First-principles data

1. orthorhombic-I ZrO2 (space group Pbca), (010) surface, film 10.0 angstroms in thickness: PBEsol surface energy 1.73 J m⁻² [experiment: ZrO2 (monoclinic, P21/c): mean surface energy = 2.9 J/m² (surface enthalpy, hydrated surface, averaged over facets, calorimetry on nanoparticles)]
2. SrCaAg3 (space group Cmcm), (010) surface, 13.9 Å film: PBEsol surface energy 0.58 J m⁻²
3. Ba6NiAu (space group P-31c), (10-10) surface, film 13.3 angstroms in thickness: r²SCAN surface energy 0.37 J m⁻²
4. Au3Ag5 (space group I-4m2), (100) surface, film 8.1 angstroms in thickness: PBEsol surface energy 1.18 J m⁻²